Simulation summary

Q: What does DFT (r2SCAN) give for molybdenum at an interstitial site (Moᵢ) in zinc blende BP (No. 216) (electrically neutral) (remark: rough, as an atom is too loosely held to be harmonic)?
A: The on-site force constant of Mo along the softest direction is 31.6 eV/Å², the intermediate principal on-site spring constant k_mid of molybdenum is 33.5 eV/Å² and the maximum principal value of the onsite force-constant tensor Φii of the molybdenum atom is 33.5 eV/Å².